First-principles data

compound & space group & theory & volume [Å³ per atom] \\
\hline
Ge4SnS2Se3 & R-3m & DFT-r2SCAN & 22.0 \\